According to r2SCAN + harmonic transition-state theory, a near-interface Si dangling bond with three Si back-bonds at Al₂O₃/Si(001) (0.9 Å into the Si from interface 1, the upper (001) face of Si against Al2O3, total charge +1, reaction: Si-H → bare Si + H in a nearby bond) (remark: one path at one site in one model; the products have a lower arrangement; only H's modes are counted; no tunnelling; the same calculation in HSE06 missed its lab check) has a H/D KIE for the reverse step at 125 °C of 2.2 and a H/D KIE for the reverse step at 400 °C of 1.7.
At the r2SCAN + harmonic transition-state theory level, a Ge dangling bond (backed by three Ge) near the interface of GeO2 on Ge(001) (1.5 Å into the Ge from interface 2, total charge -1, reaction: Ge-H → bare Ge + H in a nearby bond) (remark: one path at one site in one model; the bonds that change differ from those named; the products have a lower arrangement; only H's modes are counted; no tunnelling; not checked against measurements) shows a H/D KIE for the reverse step at 125 °C of 2.5 and a H/D KIE for the reverse step at 400 °C of 1.8.